{"compound": "diiron boride (Fe2B)", "space_group": "I4/mcm", "system": "at 4.5 GPa", "measured": "Fe2B (I4/mcm) at ambient pressure: saturation moment per atom 1.27 μB (extrapolated to 0 K)", "method": "DFT (LDA)", "net moment [μB/atom]": 0.99}